r²SCAN+rVV10 run on CsLiCdO2 in C2/m finished: calculated band gap Eg = 2.30 eV
PBEsol run on Zn₂PS₄ in I4̄2m, No. 121 finished: lowest zone-center optical phonon frequency (negative if imaginary) = -182.2 1/cm
mBEEF run on W₂Ru₂CN in Imm2, No. 44 finished: average DOS within approximately ±0.2 eV of the Fermi level = 0.633 states/eV per atom
HSE06 run on Ba₂LaRuO₆ in P1̄, No. 2 (remark: not the ground state) finished: longest O–neighbour distance in the first coordination sphere = 1.948 Å